Simulation summary

compound; space group; system; functional; remark; result
wurtzite gallium nitride; -; complex formed by Sn substituting for Ga and a N interstitial, most stable configuration of each charge state; HSE06; "the pair may not be bound; not checked against measurements"; "charge-state +1 relaxation volume, Fermi level pinned to the valence band edge 18.7 Å³; charge-state +1 relaxation volume, Fermi level pinned to the conduction band edge 24.8 Å³; sensitivity of the defect formation energy to biaxial tensile strain in the (001) plane, charge state +1, electron chemical potential at the VBM -434 meV/%; lowest slope of formation energy vs. tensile strain among defect orientations, uniaxial stress along [100], charge +1, Fermi level at the valence band maximum -215 meV/%; max. dE_f/dε over orientations (uniaxial stress ∥ [100], tensile ε > 0, q = +1, EF = E_VBM) -76 meV/%"
α-alumina; -; complex formed by Ca substituting for Al and Ca substituting for Al, most stable configuration of each charge state; HSE06; "the pair may not be bound; not checked against measurements"; "charge-state -2 relaxation volume, Fermi level pinned to the valence band edge 25.4 Å³; charge-state -2 relaxation volume, Fermi level pinned to the conduction band edge 9.0 Å³; sensitivity of the defect formation energy to biaxial tensile strain in the (001) plane, charge state -2, electron chemical potential at the VBM -963 meV/%; lowest slope of formation energy vs. tensile strain among defect orientations, uniaxial stress along [100], charge -2, Fermi level at the valence band maximum -359 meV/%; max. dE_f/dε over orientations (uniaxial stress ∥ [100], tensile ε > 0, q = -2, EF = E_VBM) -318 meV/%"
tetragonal rutile tin dioxide; -; complex formed by In substituting for Sn and Nb substituting for Sn, most stable configuration of each charge state; r²SCAN; not checked against measurements; "relaxation volume in charge state 0 2.0 Å³; formation energy sensitivity to equibiaxial tensile strain in the (001) plane for the defect with charge 0, ∂E_form/∂ε -41 meV/%; formation energy change per unit tensile strain under [100] uniaxial stress, defect charge 0 -8 meV/%"
wurtzite zinc oxide; -; complex formed by Ag substituting for Zn and Na substituting for Zn, most stable configuration of each charge state; r²SCAN; "the pair may not be bound; not checked against measurements"; "charge-state -2 relaxation volume, Fermi level pinned to the valence band edge 10.6 Å³; charge-state -2 relaxation volume, Fermi level pinned to the conduction band edge 7.3 Å³; sensitivity of the defect formation energy to biaxial tensile strain in the (001) plane, charge state -2, electron chemical potential at the VBM -108 meV/%; linear coefficient of E_f(ε) for uniaxial stress in the [100] direction, ε > 0 in tension, charge state -2, εF at the VBM -28 meV/%"
rhodium silicide (RhSi); Pnma, orthorhombic; Ar trapped at a vacancy of Rh, 3 Rh and 5 Si around the Ar atom, Si of the host moved out of lattice position; r²SCAN; rough, from a coarse k-mesh; defect relaxation volume 13.9 Å³
alpha-quartz silica; P3_221, trigonal; complex formed by Al substituting for Si and B substituting for Si, most stable configuration of each charge state; HSE06; "the pair may not be bound; energies and stresses disagree on it; not checked against measurements"; "charge-state -2 relaxation volume, Fermi level pinned to the valence band edge -5.0 Å³; charge-state -2 relaxation volume, Fermi level pinned to the conduction band edge -38.7 Å³"
4H-silicon carbide; P6_3mc, hexagonal; complex formed by Mg substituting for Si and N substituting for C, most stable configuration of each charge state; r²SCAN; not checked against measurements; "relaxation volume in charge state 0 4.2 Å³; formation energy sensitivity to equibiaxial tensile strain in the (001) plane for the defect with charge 0, ∂E_form/∂ε -105 meV/%; strain derivative of the defect formation energy for uniaxial stress along [100] (tensile strain positive), charge state 0, minimum over defect orientations -70 meV/%; strain derivative of the defect formation energy for uniaxial stress along [100] (tensile strain positive), charge state 0, maximum over defect orientations 15 meV/%"
monoclinic hafnium oxide; P2_1/c, monoclinic; complex formed by Nb substituting for Hf and Sc substituting for Hf, most stable configuration of each charge state; HSE06; not checked against measurements; "charge-state -1 relaxation volume, Fermi level pinned to the valence band edge -0.9 Å³; charge-state -1 relaxation volume, Fermi level pinned to the conduction band edge -1.0 Å³"
zinc-blende gallium arsenide; F-43m, cubic; complex formed by a Ga-on-As antisite and Te substituting for As, most stable configuration of each charge state; DD-r²SCAN; -; "relaxation volume in charge state 0 17.0 Å³; (dE_f/dε_∥)_min over orientations, (001) biaxial strain, tension positive, q = 0 -100 meV/%; (dE_f/dε_∥)_max over orientations, (001) biaxial strain, tension positive, q = 0 -73 meV/%; strain derivative of the defect formation energy for uniaxial stress along [110] (tensile strain positive), charge state 0, minimum over defect orientations -64 meV/%; strain derivative of the defect formation energy for uniaxial stress along [110] (tensile strain positive), charge state 0, maximum over defect orientations -8 meV/%"
Ti2AlC; P6_3/mmc, hexagonal; interstitial Ar diffusion, on the way Ar takes a site of Al and pushes that atom out, at the highest saddle for diffusion in three dimensions, Ar next to 3 Ti and 1 C and 3 Al, host C displaced off the lattice sites; r²SCAN; rough, from a coarse k-mesh; defect relaxation volume 19.1 Å³
CuAu-type In0.5Ga0.5As; -; complex formed by Te substituting for As and an In monovacancy, ordered alloy, ground-state structure in each charge state; r²SCAN; "the spin is unsure; not checked against measurements"; "relaxation volume in charge state 0 -12.7 Å³; formation energy sensitivity to equibiaxial tensile strain in the (001) plane for the defect with charge 0, ∂E_form/∂ε 126 meV/%; strain coefficient of the formation energy (tension positive) for uniaxial loading along [100] of the tetragonal cell with free lateral relaxation, most negative or least positive over orientations, charge 0 56 meV/%; maximum strain derivative of the defect formation energy over orientations, uniaxial tension along [100] of the tetragonal cell, charge state 0 68 meV/%"
zinc-blende gallium phosphide; -; Ag substituting for Ga, most stable configuration of each charge state; DD-r²SCAN; not checked against measurements; "charge-state -1 relaxation volume, Fermi level pinned to the valence band edge 4.4 Å³; charge-state -1 relaxation volume, Fermi level pinned to the conduction band edge 7.2 Å³; sensitivity of the defect formation energy to biaxial tensile strain in the (001) plane, charge state -1, electron chemical potential at the VBM -28 meV/%; lowest slope of formation energy vs. tensile strain among defect orientations, uniaxial stress along [110], charge -1, Fermi level at the valence band maximum -39 meV/%; max. dE_f/dε over orientations (uniaxial stress ∥ [110], tensile ε > 0, q = -1, EF = E_VBM) 11 meV/%"
diamond cubic silicon; -; complex formed by substitutional N and substitutional S, most stable configuration of each charge state; HSE06; -; "relaxation volume in charge state 0 -22.6 Å³; formation energy sensitivity to equibiaxial tensile strain in the (001) plane for the defect with charge 0, ∂E_form/∂ε 174 meV/%; strain derivative of the defect formation energy for uniaxial stress along [110] (tensile strain positive), charge state 0, minimum over defect orientations 9 meV/%; strain derivative of the defect formation energy for uniaxial stress along [110] (tensile strain positive), charge state 0, maximum over defect orientations 154 meV/%"
periclase (magnesium oxide); -; complex formed by Li substituting for Mg and N substituting for O, most stable configuration of each charge state; r²SCAN; not checked against measurements; "charge-state +3 relaxation volume, Fermi level pinned to the valence band edge 15.6 Å³; charge-state +3 relaxation volume, Fermi level pinned to the conduction band edge 45.0 Å³"
wurtzite BeO; P63mc; B on Be's site next to B on Be's site, in its lowest form at each charge; r²SCAN; not checked against measurements; "charge-state -1 relaxation volume, Fermi level pinned to the valence band edge 8.3 Å³; charge-state -1 relaxation volume, Fermi level pinned to the conduction band edge 0.4 Å³; sensitivity of the defect formation energy to biaxial tensile strain in the (001) plane, charge state -1, electron chemical potential at the VBM -315 meV/%; lowest slope of formation energy vs. tensile strain among defect orientations, uniaxial stress along [100], charge -1, Fermi level at the valence band maximum -165 meV/%; max. dE_f/dε over orientations (uniaxial stress ∥ [100], tensile ε > 0, q = -1, EF = E_VBM) -38 meV/%"
rhombohedral LaAlO3; R-3c; interstitial Br, in the lowest form on its migration path; HSE06; "rough, as the host's stress is far from linear; a rival form or path lies close; depends on the cell's size; not checked against measurements"; "charge-state +1 relaxation volume, Fermi level pinned to the valence band edge 33.5 Å³; charge-state +1 relaxation volume, Fermi level pinned to the conduction band edge 32.0 Å³"
β-Ga2O3; C2/m; Fe on Ga's site next to Si on Ga's site, in its lowest form at each charge; DD-r²SCAN; not checked against measurements; relaxation volume in charge state 0 0.4 Å³
zinc-blende indium phosphide; -; Rh substituting for In, most stable configuration of each charge state; DD-r²SCAN; -; "charge-state +1 relaxation volume, Fermi level pinned to the valence band edge -15.5 Å³; charge-state +1 relaxation volume, Fermi level pinned to the conduction band edge -1.4 Å³; minimum dE_f/dε over defect orientations for biaxial tensile strain in the (001) plane, q = +1, EF at the VBM 28 meV/%; largest (most positive) strain derivative of the formation energy among defect orientations, (001) biaxial tension, charge state +1, Fermi level at the valence band maximum 79 meV/%; lowest slope of formation energy vs. tensile strain among defect orientations, uniaxial stress along [110], charge +1, Fermi level at the valence band maximum -16 meV/%; max. dE_f/dε over orientations (uniaxial stress ∥ [110], tensile ε > 0, q = +1, EF = E_VBM) 44 meV/%"
bixbyite indium oxide; Ia-3, cubic; complex formed by Al substituting for In and Mo substituting for In, most stable configuration of each charge state; HSE06; not checked against measurements; "charge-state +2 relaxation volume, Fermi level pinned to the valence band edge -12.0 Å³; charge-state +2 relaxation volume, Fermi level pinned to the conduction band edge -0.2 Å³"
monoclinic zirconia; P2_1/c, monoclinic; complex formed by C substituting for O and Ga substituting for Zr, most stable configuration of each charge state; HSE06; not checked against measurements; "charge-state -3 relaxation volume, Fermi level pinned to the valence band edge 8.2 Å³; charge-state -3 relaxation volume, Fermi level pinned to the conduction band edge 10.0 Å³; sensitivity of the defect formation energy to biaxial tensile strain in the (001) plane, charge state -3, electron chemical potential at the VBM -206 meV/%; linear coefficient of E_f(ε) for uniaxial stress in the [100] direction, ε > 0 in tension, charge state -3, εF at the VBM -185 meV/%"
wurtzite aluminum nitride; P6_3mc, hexagonal; complex formed by Si substituting for Al and Zn substituting for Al, most stable configuration of each charge state; HSE06; not checked against measurements; "charge-state +1 relaxation volume, Fermi level pinned to the valence band edge 0.5 Å³; charge-state +1 relaxation volume, Fermi level pinned to the conduction band edge 7.5 Å³; sensitivity of the defect formation energy to biaxial tensile strain in the (001) plane, charge state +1, electron chemical potential at the VBM 45 meV/%; lowest slope of formation energy vs. tensile strain among defect orientations, uniaxial stress along [100], charge +1, Fermi level at the valence band maximum 10 meV/%; max. dE_f/dε over orientations (uniaxial stress ∥ [100], tensile ε > 0, q = +1, EF = E_VBM) 20 meV/%"